Computed values

compound	system	functional	remark	result
Sb substitution for Si at the (131) TB of C54 TiSi₂	one solute atom per 0.73 nm², substituted for Si lying 3.3 Å from the boundary plane, a and c taken as the shortest and longest axes	r2SCAN meta-GGA	not checked against measurements	energy of the segregated solute minus that of the solute on a substitutional site in bulk TiSi₂ 0.10 eV
substitutional Cl on the Ti site at the coherent C54 TiSi₂(001)/O-terminated α-quartz SiO₂(0001) interface	substituting on the most open Ti site, one solute atom per 0.59 nm², matched at 1:1 surface cells, rotated by 0.1°, SiO2 strained by -2.9% and -3.4%, with a the shortest axis and c the longest	r2SCAN meta-GGA	not checked against measurements; an idealized interface, with no sites tried inside the SiO2; may not be fully relaxed; the solute relaxes over 1 Å off that site	energy of the segregated solute minus that of the solute on a substitutional site in bulk TiSi₂ -4.29 eV
Mn substituting for Si at the coincidence interface of C54 TiSi2(001) with Si-terminated 3C-SiC(111)	interfacial area of 0.59 nm² per solute, 3:7 surface-cell matching, rotated 10.7°, strains of 1.6% and 1% applied to SiC, a the shortest and c the longest lattice axis	r2SCAN meta-GGA	not checked against measurements; an idealized interface, with no sites tried inside the SiC	min E_seg vs. substitutional solute in bulk TiSi₂ (E_seg < 0: segregation favored) -2.18 eV
Ti substituting for Si at the coincidence interface of C54 TiSi2(001) with Ti-terminated TiN(111)	substituting for Si 1.4 Å from the interface plane, one antisite atom per 1.38 nm², matched at 7:19 surface cells, rotated by 4.2°, TiN strained by -3.1% and -3.6%, with a the shortest axis and c the longest	r2SCAN meta-GGA	not checked against measurements; an idealized interface, with no sites tried inside the TiN; may not be fully relaxed; the host has moments that may be an artifact; the interface was relaxed in a higher electronic state; the boundary rebuilt around the antisite atom; the antisite atom relaxes over 1 Å off that site	energy of the segregated solute minus that of the solute on a substitutional site in bulk TiSi₂ -1.29 eV
Cl substituting for Ti at the coincidence interface of C54 TiSi2(001) with bcc Ta(110)	substituting for Ti 0.7 Å from the interface plane, one solute atom per 1.18 nm², matched at 6:15 surface cells, rotated by 10.7°, Ta strained by 1.6% and 0.2%, with a the shortest axis and c the longest	r2SCAN meta-GGA	not checked against measurements; an idealized interface, with no sites tried inside the Ta; the solute relaxes over 1 Å off that site	energy of the segregated solute minus that of the solute on a substitutional site in bulk TiSi₂ -3.24 eV